ωB97X-D3(BJ) gives gaseous dmamp⁻ (singlet, anion of: 1-dimethylamino-2-methyl-2-propoxyl radical) a C-O bond length of 1.356 Å.
ωB97X-D3(BJ) predicts that gaseous OCH2CF3⁻ (singlet, anion of: 2,2,2-trifluoroethoxyl radical) has a C-O bond length of 1.324 Å, a C-H bond length of 1.129 Å, a C-C distance of 1.542 Å, a shortest C-F bond length of 1.356 Å and a longest C-F bond length of 1.376 Å.